DFT results

tetragonal HfO2 (P42/nmc) whose cation sites are 12.5% La and 6.25% Si and whose O sites are 3.12% vacant for charge compensation, cell and ions relaxed to zero stress, single Hf26La4Si2O62 SQS cell
functional: hybrid DFT (HSE06)
remark: the same calculation in r2SCAN+rVV10 missed its lab check; the tetragonal cell is distorted, and is tetragonal only on average
εr^S (static, mean): 25.3
smallest principal component of the clamped static dielectric tensor: 22.6
intermediate principal static dielectric constant (strain-clamped): 26.6
greatest principal value of the static relative permittivity tensor at zero strain change: 26.9

P42/nmc tetragonal HfO2 containing 6.25% lanthanum and 6.25% vanadium on the metal sites, cell and ions relaxed to zero stress, single Hf28La2V2O64 SQS cell
functional: hybrid DFT (HSE06)
remark: the same calculation in r2SCAN+rVV10 missed its lab check; the tetragonal cell is distorted, and is tetragonal only on average; the cell is held, and may deform if free; linear only in small fields
εr^S (static, mean): 39.1
smallest principal component of the clamped static dielectric tensor: 22.1
intermediate principal static dielectric constant (strain-clamped): 45.4
greatest principal value of the static relative permittivity tensor at zero strain change: 49.6

perovskite BaZrO3 with 1 Sc for Zr and 1 F for O in 8 formula units, lowest arrangement found, stress-free, space group Pm, pseudocubic axes a ≤ b ≤ c, single domain at 0 K and fixed strain
functional: r²SCAN+rVV10 with PBEsol's Born charges and ε∞
remark: this method missed its lab check; the cell is polar, so this may be a frozen ferroelectric's response; its symmetry isn't settled
average total (electronic + ionic) dielectric constant: 43.4
static dielectric constant along a: 42.6
static relative permittivity along the b axis: 42.5
static permittivity εc: 45.2

polar orthorhombic HfO2 (space group Pca2_1) with 12.5% of the cations replaced by Al and 6.25% by W, cell and ions relaxed to zero stress, single Hf26Al4W2O64 SQS cell
functional: DFT (LDA)
εr^S (static, mean): 23.2
εaa(0) at fixed strain, a being the long axis: 19.2
static dielectric constant along b at fixed strain: 26.2
static relative permittivity εr along the polar c-axis at constant strain: 24.2

tetragonal (P42/nmc) HfO2 with La on 6.25% of the cation sites and compensating vacancies on 1.56% of the O sites, clamped to the polar phase's (001) plane at 0% biaxial strain, in its own lowest orientation, one quasi-random Hf30La2O63 cell
functional: DFT (LDA)
remark: the same calculation in r2SCAN+rVV10 missed its lab check; the tetragonal cell is distorted, and is tetragonal only on average
εr^S (static, mean): 28.5
static relative permittivity perpendicular to the film (constant strain, fourfold axis normal to the film): 24.0
smallest principal component of the clamped static dielectric tensor: 23.8
intermediate principal static dielectric constant (strain-clamped): 24.0
greatest principal value of the static relative permittivity tensor at zero strain change: 37.6

polar orthorhombic (Pca21) HfO2 with Ca on 3.12% of the cation sites and Ta on 6.25% of the cation sites, stress-free, one quasi-random Hf29Ta2CaO64 cell
functional: DFT-PBEsol
εr^S (static, mean): 22.8
εaa(0) at fixed strain, a being the long axis: 20.5
static dielectric constant along b at fixed strain: 25.5
static relative permittivity εr along the polar c-axis at constant strain: 22.6

(B + F)-doped rutile TiO2 (16-f.u. cell, 1 Ti replaced with B, 1 O replaced with F), most stable configuration found, fully relaxed cell, P1 symmetry, parent rutile axes a ≤ b, monodomain response at 0 K and fixed strain
functional: r²SCAN+rVV10 with PBEsol's Born charges and ε∞
remark: this method missed its lab check; the rutile cell can't hold a distortion that may lower it; the cell is polar, so this may be a frozen ferroelectric's response; undoped rutile TiO2 comes out much too soft
average total (electronic + ionic) dielectric constant: 130
static dielectric constant along a: 109
static relative permittivity along the b axis: 114
static permittivity εc: 166

rutile cell of 16 TiO2 formula units with 1 Ti replaced with Gd and 1 H inserted interstitially, most stable configuration found, fully relaxed cell, P1 symmetry, parent rutile axes a ≤ b, monodomain response at 0 K and fixed strain
functional: DFT-PBEsol
remark: the same calculation in r2SCAN+rVV10 missed its lab check; the rutile cell can't hold a distortion that may lower it; the cell is polar, so this may be a frozen ferroelectric's response; undoped rutile TiO2 comes out much too soft
average total (electronic + ionic) dielectric constant: 196
static dielectric constant along a: 141
static relative permittivity along the b axis: 183
static permittivity εc: 263

perovskite (SrHfO3)_8 cell with 1 O missing and In occupying 2 of the Hf positions, stress-free Pm cell, most stable ordering found, pseudocubic frame with a ≤ b ≤ c, single-domain state at 0 K, strain held fixed
functional: r²SCAN+rVV10 with PBEsol's Born charges and ε∞
remark: this method missed its lab check
average total (electronic + ionic) dielectric constant: 23.6
static dielectric constant along a: 25.3
static relative permittivity along the b axis: 22.8
static permittivity εc: 22.6

P42/nmc tetragonal HfO2 containing 3.12% silicon and 3.12% cerium on the metal sites, cell and ions relaxed to zero stress, single Hf30SiCeO64 SQS cell
functional: hybrid DFT (HSE06)
remark: the same calculation in r2SCAN+rVV10 missed its lab check; the tetragonal cell is distorted, and is tetragonal only on average
εr^S (static, mean): 26.0
smallest principal component of the clamped static dielectric tensor: 18.6
intermediate principal static dielectric constant (strain-clamped): 27.6
greatest principal value of the static relative permittivity tensor at zero strain change: 31.9

P21/c-phase Hf0.5Zr0.5O2 with 6.25% of the cation sites taken by La and 3.12% of the anion sites taken by Cl, cell and ions relaxed to zero stress, single Hf15Zr15La2O62Cl2 SQS cell
functional: r²SCAN+rVV10
εr^S (static, mean): 19.7
smallest principal component of the clamped static dielectric tensor: 16.7
intermediate principal static dielectric constant (strain-clamped): 20.7
greatest principal value of the static relative permittivity tensor at zero strain change: 21.7

tetragonal (P42/nmc) Hf0.5Zr0.5O2 with C on 1.56% of the anion sites and compensating vacancies on 1.56% of the O sites, stress-free, one quasi-random Hf16Zr16CO62 cell
functional: r²SCAN+rVV10
remark: this method missed its lab check; the cell is held, and may deform if free
εr^S (static, mean): 53.3
smallest principal component of the clamped static dielectric tensor: 19.5
intermediate principal static dielectric constant (strain-clamped): 54.0
greatest principal value of the static relative permittivity tensor at zero strain change: 86.5

16-formula-unit rock-salt MgO cell with 2 Sc on the Mg sublattice and 1 empty Mg site, lowest arrangement found, stress-free, space group Fmm2, pseudocubic axes a ≤ b ≤ c, single domain at 0 K and fixed strain
functional: r²SCAN+rVV10 with PBEsol's Born charges and ε∞
remark: this method missed its lab check; r2SCAN+rVV10 misses the rise in permittivity seen in real (Be,Mg)O films
average total (electronic + ionic) dielectric constant: 11.3
static dielectric constant along a: 11.1
static relative permittivity along the b axis: 11.1
static permittivity εc: 11.7

Ruddlesden-Popper phase Sr4Zr3O10, (001) epilayer, in-plane strain 0%, space group P21/c, Ruddlesden-Popper prototype axes a ≤ b, monodomain, strain clamped, T = 0 K
functional: r²SCAN+rVV10 with PBEsol's Born charges and ε∞
remark: not checked against measurements; the Ruddlesden-Popper cell can't hold tilts that may lower it
average total (electronic + ionic) dielectric constant: 28.7
static relative permittivity along the film normal: 21.0
static dielectric constant along a: 32.6
static relative permittivity along the b axis: 32.6
static permittivity εc: 21.0

(Na, F) co-substituted perovskite SrHfO3 (1 Na on Sr sites and 1 F on O sites per 8 formula units), stress-free Pm cell, most stable ordering found, pseudocubic frame with a ≤ b ≤ c, single-domain state at 0 K, strain held fixed
functional: DFT-PBEsol
remark: the same calculation in r2SCAN+rVV10 missed its lab check
average total (electronic + ionic) dielectric constant: 28.5
static dielectric constant along a: 29.5
static relative permittivity along the b axis: 27.5
static permittivity εc: 28.7

monoclinic HfO2, space group P21/c, with Y on 3.12% and V on 3.12% of cation sites, cell and ions relaxed to zero stress, single Hf30YVO64 SQS cell
functional: r²SCAN+rVV10
εr^S (static, mean): 19.0
smallest principal component of the clamped static dielectric tensor: 14.9
intermediate principal static dielectric constant (strain-clamped): 20.3
greatest principal value of the static relative permittivity tensor at zero strain change: 22.0

rock-salt SrO with 1 Be for Sr in 16 formula units, stress-free, space group R3m, pseudocubic axes a ≤ b ≤ c, single domain at 0 K and fixed strain
functional: DFT (LDA)
remark: the same calculation in r2SCAN+rVV10 missed its lab check
average total (electronic + ionic) dielectric constant: 16.5
static dielectric constant along a: 16.5
static relative permittivity along the b axis: 16.5
static permittivity εc: 16.5

Hf0.75Zr0.25O2 in the tetragonal P42/nmc structure with Mg replacing 6.25% of the cations, charge-balanced by vacancies on 3.12% of the O sites, cell and ions relaxed to zero stress, single Hf23Zr7Mg2O62 SQS cell
functional: DFT-PBEsol
remark: the same calculation in r2SCAN+rVV10 missed its lab check; the tetragonal cell is distorted, and is tetragonal only on average
εr^S (static, mean): 31.3
smallest principal component of the clamped static dielectric tensor: 21.0
intermediate principal static dielectric constant (strain-clamped): 31.7
greatest principal value of the static relative permittivity tensor at zero strain change: 41.2

anatase TiO2:Ga,V (1 Ga and 1 V at Ti sites, 16-formula-unit cell), space group P1, lowest-energy configuration sampled, fully relaxed at zero pressure, a ≤ b in the parent anatase frame, single domain, strain held fixed, 0 K
functional: DFT-PBEsol
remark: the same calculation in r2SCAN+rVV10 missed its lab check; the cell is polar, so this may be a frozen ferroelectric's response
average total (electronic + ionic) dielectric constant: 47.7
static dielectric constant along a: 57.4
static relative permittivity along the b axis: 51.6
static permittivity εc: 34.0

perovskite SrZrO3 with 2 Bi for Sr and 1 Sr vacancy in 8 formula units, lowest arrangement found, stress-free, space group Pm, pseudocubic axes a ≤ b ≤ c, single domain at 0 K and fixed strain
functional: DFT (LDA)
remark: the same calculation in r2SCAN+rVV10 missed its lab check; the cell is polar, so this may be a frozen ferroelectric's response
average total (electronic + ionic) dielectric constant: 38.7
static dielectric constant along a: 46.1
static relative permittivity along the b axis: 33.0
static permittivity εc: 37.1

Hf0.75Zr0.25O2, tetragonal, S.G. P42/nmc, 3.12% of cation sites occupied by Ti, cell and ions relaxed to zero stress, single Hf23Zr8TiO64 SQS cell
functional: DFT-PBEsol
remark: the same calculation in r2SCAN+rVV10 missed its lab check; functionals disagree widely
εr^S (static, mean): 72.3
smallest principal component of the clamped static dielectric tensor: 18.9
intermediate principal static dielectric constant (strain-clamped): 98.5
greatest principal value of the static relative permittivity tensor at zero strain change: 99.5

monoclinic (P21/c) HfO2 with Sc on 3.12% of the cation sites and V on 3.12% of the cation sites, stress-free, one quasi-random Hf30ScVO64 cell
functional: DFT (r2SCAN)
εr^S (static, mean): 19.2
smallest principal component of the clamped static dielectric tensor: 15.2
intermediate principal static dielectric constant (strain-clamped): 20.2
greatest principal value of the static relative permittivity tensor at zero strain change: 22.3

P21/c-phase Hf0.5Zr0.5O2 with 3.12% of the cation sites taken by Ga and 1.56% of the anion sites taken by F, cell and ions relaxed to zero stress, single Zr16Hf15GaO63F SQS cell
functional: DFT (r2SCAN)
εr^S (static, mean): 18.6
smallest principal component of the clamped static dielectric tensor: 15.4
intermediate principal static dielectric constant (strain-clamped): 19.5
greatest principal value of the static relative permittivity tensor at zero strain change: 20.9

polar orthorhombic (Pca21) HfO2 with Lu on 6.25% of the cation sites and compensating vacancies on 1.56% of the O sites, (111) film at +2% biaxial strain, one quasi-random Hf30Lu2O63 cell
functional: r²SCAN+rVV10
remark: not checked against measurements
εr^S (static, mean): 23.6
εzz^S (static, z along the film normal): 21.8
mean electronic dielectric constant: 4.66
εaa(0) at fixed strain, a being the long axis: 19.9
static dielectric constant along b at fixed strain: 24.9
static relative permittivity εr along the polar c-axis at constant strain: 25.9